RPBE//rev-vdW-DF2 gives the H₂* → 2H* step on Ru(101̄5) precovered with 2,3-dimethylbutadiene (dmbd) at 1.8 per nm² (1.69 nm² cell, dmbd: 2,3-dimethylbutadiene) (remark: no saddle was found on the path; the clean surface's cell may differ in width) a peak energy shift ΔE_peak vs. the clean surface (proposed path, gas-referenced energies) of -0.05 eV.